Computed values

tetragonal BaCu2O4 (space group No. 88), neutral vacant O site, 28-atom cell, from the pure elements
functional: PBEsol+D3
remark: doubtful: it includes the strain energy of another functional's geometry
formation energy: 1.67 eV